First-principles data

DFT (r2SCAN) gives Hg$_2$GeSiP$_4$ [I-4, #82] a specific heat capacity at constant volume c$_V$ (T = 298 K) of 0.279 J/g·K.
In experiments on NaI·2H2O (P-1), the formation enthalpy is -883.2 kJ/mol for NaI(H2O)2, or -1.144 eV/atom (298 K). r2SCAN+rVV10 predicts that NaI·2H$_2$O [P-1, #2] has a formation energy from the elements of -1.18 eV/atom.